Calculated properties

Task: estimate the DFT (r2SCAN) result for the orthorhombic Mg2SrO3 (0 1 0) surface [Immm] (6.2 Å film).
Answer: electron affinity 1.50 eV

Task: estimate the EV93 result for the hexagonal Tl3OAt (10-10) surface [P6_3/mmc] (12.4 Å film).
Answer: electron affinity 2.59 eV

Task: estimate the hybrid DFT (HSE06) result for the tetragonal GaCd2AgS4 (1 0 0) surface [I-42m] (11.5 Å film).
Answer: electron affinity 4.77 eV

Task: estimate the DFT (LDA) result for the (10-10) surface of ScAl5N6 [P31m] (4.8 Å film).
Answer: electron affinity 3.63 eV

Task: estimate the DFT (LDA) result for the cubic RuCa2H6 (1 1 1) surface [Fm-3m] (8.2 Å film).
Answer: electron affinity 1.64 eV

Task: estimate the PBEsol+D3(BJ)-ATM result for the orthorhombic calcium thiosilicate (0 0 1) surface [Fddd] (11.2 Å film).
Answer: electron affinity 3.43 eV

Task: estimate the HSE06+D3 result for a sheet of SnPtO4 [C2/m] (1 layer).
Answer: electron affinity 4.82 eV

Task: estimate the r2SCAN+SOC result for the monoclinic Nb2Mg2O7 (1 1 0) surface [C2/m] (15.5 Å film).
Answer: electron affinity 3.98 eV